Calculated properties

optB86b-vdW gives Cl substituting for Te in cinnabar CdTe in P3121 (1 in 12) a calculated occupied-unoccupied gap of 0.000 eV. hybrid DFT (HSE06) gives N substituting for Ge (site 1 of 6) in SnGe3Si in Cm (1 in 18) (remark: doubtful: a missing or small moment may come from starting with too little spin, or none) a calculated occupied-unoccupied gap of 0.000 eV.